{"compound": "triclinic LiCdBO3 (lithium cadmium borate)", "space_group": "P-1, No. 2", "system": "CB electrons", "method": "r²SCAN+SOC", "highest power factor over relaxation time (300 K) [×10¹⁰ W/(m K² s)]": 2.9, "highest power factor over relaxation time (600 K) [×10¹⁰ W/(m K² s)]": 8.1, "highest power factor over relaxation time (900 K) [×10¹⁰ W/(m K² s)]": 15}
{"compound": "ullmannite-type BiIrSe", "method": "r2SCAN", "remark": "signs depend on the cell's orientation", "piezoelectric stress coefficient (e14) [C/m²]": -0.10}
{"compound": "monoclinic Ca2RhSbO6", "space_group": "P21/c, No. 14", "system": "T = 600 K", "method": "r2SCAN", "median free path (heat carriers) [nm]": 14, "median speed (heat carriers) [km/s]": 3.6, "median lifetime (heat carriers) [ps]": 3.5}
{"compound": "tetragonal Ba2Cu2TeSF2", "space_group": "P4mm, No. 99", "system": "CB electrons", "method": "r²SCAN+SOC", "Seebeck coefficient at 300 K (doping 1e+18 per cm³) [μV/K]": -408, "Seebeck coefficient at 300 K (doping 1e+19 per cm³) [μV/K]": -218, "Seebeck coefficient at 300 K (doping 1e+20 per cm³) [μV/K]": -71, "Seebeck coefficient at 300 K (doping 1e+21 per cm³) [μV/K]": -42}